First-principles data

Compound & System & Functional & Remark & Result \\
\hline
TiN(111), with a full layer of O in the places of the next N, and H on one O in three, carrying the product of O-H* + Mo(MeCp)(CO)2(NO) → O-Mo(CO)2(NO)* + MeCpH & H2 adsorbed, 0.93 nm² cell & RPBE//r2SCAN+rVV10 & not checked against measurements & molecular adsorption energy (negative if bound) 0.02 eV \\
amorphous HfO2 with 6.7 OH per nm² & reaction O-H* + Ru(acac)3 → O-Ru(acac)2* + Hacac (Ru(acac)3 = tris(acetylacetonato)ruthenium), 2.39 nm² cell & r2SCAN+rVV10 & this method missed its lab check on barriers; one patch of a glass that a learned potential made & activation barrier (from the adsorbed state) 1.30 eV; transition-state energy (relative to the separated reactants) -0.26 eV \\